According to r²SCAN+rVV10, praseodymium samarium sulfide (PrSm3S6) (P2_1/m) has a volume of 24.8 Å³/atom.